First-principles data

formula  space group  method  remark  hole mass (harmonic mean over directions) [m_e]
InAlO3  I4/mcm, No. 140  DFT (PBE)  doubtful  2.377